{"compound": "Ta₅Ti₂", "space_group": "I4/mmm", "system": "V_Ta[0] (next to 8 Ta), Ta-rich case, periodic cell with 35 atoms", "method": "GGA-PBEsol", "defect formation energy [eV]": 3.00}
{"compound": "Zn₆CdPbSe₈", "space_group": "P4̄2m", "system": "V_Se[0] (4-fold site), 32-site supercell, all Δμ = 0 relative to the elemental phases", "method": "GGA-PBEsol", "defect formation energy [eV]": 2.77}